Computed values

3R-tungsten(IV) sulfide, uniaxially strained by -1.2% along [11̄00]
functional: HSE06+D3(BJ)
computed energy gap: 1.58 eV
lab value: unstrained WS2 (3R, R3m): optical gap 2.07 eV

Cu2ZnSnS4 (I-42m), +2.25% uniaxial strain along [100]
functional: DFT-r2SCAN
lowest zone-center optical phonon frequency (negative if imaginary): 73.66 cm⁻¹